{"formula": "clean Ge(001)-(2×1) surface, εxx = εyy = −1.5%", "case": "reaction BH3(g) → BH2* + H* (dissociative adsorption) at the two atoms of one dimer (bare Ge and bare Ge), periodic surface cell, 2.48 nm²", "xc": "r2SCAN+rVV10", "B-Ge distance at the transition state (a bond that the reaction forms) [Å]": 2.02, "H-Ge distance at the transition state (a bond that the reaction forms) [Å]": 1.58, "B-H distance at the transition state (a bond that the reaction breaks) [Å]": 1.92, "lower bound on the transition state's imaginary frequency [cm-1]": 365}